DFT (r2SCAN) run on tetragonal Zn₄MoHf₅ (space group P4/mmm) finished: reflectance at 450 nm = 50 %, reflectance at 550 nm = 52 %, reflectance at 633 nm = 53 %, reflectance at 650 nm = 53 %
DFT (r2SCAN) run on monoclinic RuLa₈Ge₂ (space group C2/m) finished: number of 5d electrons per lanthanum atom in filled states = 2.2, E_F-referenced center of mass of the occupied La 5d partial DOS = -1.36 eV, number of 4f electrons per lanthanum atom in filled states = 0.1, E_F-referenced center of mass of the occupied La 4f partial DOS = -1.16 eV, number of 4d electrons per ruthenium atom in filled states = 7.4, E_F-referenced center of mass of the occupied Ru 4d partial DOS = -2.07 eV
hybrid DFT (HSE06) run on cubic TiNi₂O₄ (space group Fd3̄m) finished: computed E_g (direct) = 4.76 eV
r²SCAN+rVV10 run on CaYAuTe3 (space group C2/m) finished: V/N = 29.6 A^3/atom
DFT (r2SCAN) run on tetragonal In₂Cu₂RhNiZr₂ (space group P4̄m2) finished: imaginary part of the dielectric constant due to interband transitions at 0.5 eV = 20, imaginary part of the dielectric constant due to interband transitions at 0.75 eV = 28, imaginary part of the dielectric constant due to interband transitions at 1 eV = 43, imaginary part of the dielectric constant due to interband transitions at 1.25 eV = 26, imaginary part of the dielectric constant due to interband transitions at 1.5 eV = 18, imaginary part of the dielectric constant due to interband transitions at 2 eV = 16
DFT (r2SCAN) run on hexagonal AlLaSr (space group P6₃/mmc) finished: formation energy = -0.24 eV atom⁻¹
DFT (r2SCAN) run on tetragonal TaAlO₄ (space group I4₁/a) finished: ΔE_hull = 58 meV atom⁻¹, cohesive energy = 6.97 eV atom⁻¹, mass density = 7.86 g/cm³, formation energy with SOC = -3.147 eV atom⁻¹ [measured: TaAlO4 (alumotantite, Pbcn): density = 7.47 g/cm³]
DFT (r2SCAN) run on orthorhombic Pt₂MoGe₃ (space group Pmc2₁) finished: intraband plasma frequency = 3.40 eV, Fermi velocity v_F (rms) = 5.77 ×10⁵ m/s, ρ_0 × λ = 25.7 ×10⁻¹⁶ Ω m², lowest Drude plasma frequency = 2.46 eV, maximum Drude plasma frequency = 3.96 eV, ρλ product along the best axis = 20.7 ×10⁻¹⁶ Ω m²